Simulation summary

Compound  Symmetry  Case  Functional  Theoretical band gap [eV]
rhombohedral CdPb₄S₄Se  R3m, No. 160  uniaxial [112̄0] strain of +1.5%  GW (G₀W₀@r²SCAN)  0.93